Simulation summary

- tetragonal Li$_3$Pd$_4$Pb in P4/mmm: PBEsol formation energy from the elements -0.4 eV per atom
- cubic Hg$_3$Tl in Pm-3m: r2SCAN formation energy from the elements 0.0 eV per atom
- tetragonal RuBe$_{12}$ in I4/mmm: PBE density 3.25 g cm⁻³, E$_{hull}$ (compound itself excluded from the hull) -1 meV per atom, E$_{coh}$ per atom 4.10 eV per atom, electronic density of states at the Fermi level N(E$_F$) 0.21 per eV per atom
- orthorhombic MgMnSeS in Pna2$_1$: r2SCAN m$_h$* along the heaviest direction 3.57 m₀, VB1–VB2 splitting at the VBM 0.23 eV, minimum energy separation to the next conduction band for states near the CBM 0.00 eV, smallest energy separation to the next band among states near the valence band maximum 0.08 eV
- Li2MnWO6 in R3: r2SCAN magnetic moment 0.0 μ_B/atom
- rhombohedral KHgF$_3$ in R3c: HSE06 theoretical E$_g$^dir 2.88 eV
- monoclinic Ca$_4$PBr$_5$ in C2/m: r²SCAN+rVV10 maximum Brillouin figure of merit n⁷p²/(ρv) 395.3 10⁻⁹ m² s/kg, pressure coefficient of the mean refractive index 27.31 10⁻³ per GPa, maximum stress-optic constant C 7.2 per TPa, highest AO figure of merit for longitudinal acoustic waves 28.71 10⁻¹⁵ s³/kg
- tetragonal Pb$_3$TiO$_6$ in P4bm: r²SCAN with spin-orbit coupling r²SCAN spin-splitting energy ΔE at the VBM 6 meV, r2SCAN spin splitting at the conduction band minimum 0.000 meV, Rashba coupling strength α$_R$ at the bottom of the conduction band in r2SCAN 0.00 eV Å, valence-band-edge valley splitting calculated with r²SCAN 0.000 meV